First-principles data

rVV10 gives NBrCl (space group P-1, triclinic) (under biaxial strain of +0.8% in the (100) plane) a frequency of the lowest Γ-point optical mode (negative values denote imaginary frequencies) of 38.92 cm-1.

MACE-MPA-0 (machine-learned potential) predicts that CsKMnF2Cl4 (space group I-4m2, tetragonal) has a Γ-point frequency of the computational cell's topmost phonon branch of 601.8 cm-1.

PBEsol predicts that BaSr8As6 (space group R-3, rhombohedral) has a formation energy per atom of -1.10 eV per atom.

AM05 predicts that MgY3C (space group Pm-3m, cubic) (+2% axial strain in the [110] direction) has a cell volume per atom of 24.3 Å³/atom.